formula & space group & functional & volume [Å³/atom] \\
\hline
Ce2Co3IrB4C2 & C222 & MACE-MPA-0 (machine-learned potential) & 11.3 \\